Calculated properties

Sn5Ge5Si2 (space group P3m1), Pb substituting for Ge (site 1 of 5), 1 in 15 by r²SCAN → lattice parameter a 4.256 Å, length of lattice vector c 21.20 Å, mean distance between the dopant and its 4 nearest neighbours 2.817 Å, per-atom volume change ΔV/V0 1.726 %
monoclinic aluminum orthoniobate (space group C2/m), substitutional selenium on the aluminum site, 1 of 6 replaced by GGA-PBEsol → lattice parameter a 12.21 Å, length of lattice vector b 3.831 Å, length of lattice vector c 6.493 Å, mean distance between the dopant and its 6 nearest neighbours 2.157 Å, per-atom volume change ΔV/V0 3.130 %
Ag2Al (space group P2/m) by r²SCAN → lattice parameter a 4.968 Å, length of lattice vector b 2.888 Å, length of lattice vector c 7.095 Å
SnGeSi10 (space group P3m1) by r²SCAN → lattice parameter a 3.925 Å, length of lattice vector c 19.28 Å